We ran DFT (PBE) on ordered Cd$_{0.5}$Zn$_{0.5}$S$_{0.5}$Se$_{0.5}$ [R3m, rhombohedral] and found that its cell volume per atom is 25.0 Å3/atom.